Computed values

compound	space group	case	functional	remark	result
RbK₂TbV₂O₈ (011̄1) surface	P3̄m1	a half-occupied layer of Rb termination above KO	r²SCAN	-	surface formation energy 0.50 J m-2
Zr3AsN	Cmcm	(130) surface, ending in As over Zr	r²SCAN	-	outward shift δz of outer As atoms with respect to mid-slab 0.13 Å
C8H13CdCl2N5O4	P-1	F on O's site, site 2i at 0.22 0.92 0.41	r²SCAN+rVV10 with HSE06 band edges	further charges may be stable	trap level Et − Ev (+/-) 2.17 eV; trap depth Ec − Et (+/-) 2.28 eV
Ta₃SiTe₆	Pnma	-	r²SCAN+rVV10	-	exfoliation energy per unit area 23.2 meV/Å²; E_exf per atom 85 meV/atom; density of states D(EF) of the free-standing layer 0.40 per eV per atom; Φ_monolayer 4.78 eV; monolayer thickness between outermost atomic centers 3.79 Å
Cu3Zn(OH)6Cl2	P-3m1	-	r²SCAN+rVV10	-	net magnetisation M of the isolated layer 3 μB per formula unit; monolayer thickness between outermost atomic centers 4.02 Å; relaxation strain of the exfoliated layer 0.0 %; bulk interlayer spacing 5.69 Å; distance of closest approach between atoms of different layers 2.27 Å
tetragonal BaSm2PtO5	No. 127	platinum-on-samarium antisite, in the growth environment that most promotes this defect	r²SCAN with HSE06 band edges	further charges may be stable	E_f(q = 0, EF = E_VBM) 2.57 eV; E_f(q = -1, EF = E_VBM) 3.73 eV; E_f(q = -2, EF = E_VBM) 5.96 eV; E_f(q = -3, EF = E_VBM) 8.54 eV
2H-WS2	P63/mmc	Bi on S's site	r²SCAN+rVV10 with HSE06 band edges	-	0–0 transition energy for electron capture starting from charge state 0 1.28 eV; Franck–Condon shift for electron capture at charge 0 0.08 eV; luminescence peak if a centre of charge 0 captures an electron radiatively 1.20 eV; emission linewidth at 300 K for electron capture by the 0 charge state 0.15 eV
Rb₂BeF₄ (001) surface	Pnma	Rb termination above 2 F	r²SCAN	-	surface formation energy 0.27 J m-2
Y₃Co (100) surface	Pnma	2 Y termination above Co	r²SCAN	-	surface formation energy 1.14 J m-2
Mn₃Co₂₀B₆ (100) surface	Fm3̄m	4 Co termination above 4 Co and MnCo₄B₄	r²SCAN	-	vacuum work function 4.56 eV
CuScHfSe4	Imma	Mn on Hf's site	r²SCAN with HSE06 band edges	-	number of unpaired electrons in the 0 charge state 3; number of unpaired electrons in the -1 charge state 4; number of unpaired electrons in the -2 charge state 5
BaMgBiF	P4/nmm	O on the Bi site (O(Bi))	r²SCAN+rVV10 with HSE06 band edges	-	ZPL energy for hole capture by the 0 charge state 1.26 eV; lattice relaxation energy for hole capture by the 0 charge state 0.45 eV; mean phonon energy ħω for hole capture at q = 0 31 meV; lower bound on the electron–phonon coupling strength (Huang–Rhys S) for hole capture at defect charge 0 14.8; classical barrier ΔEb for non-radiative hole capture in the 0 charge state 0.35 eV; free-to-bound emission peak (radiative hole capture, initial q = 0) 0.80 eV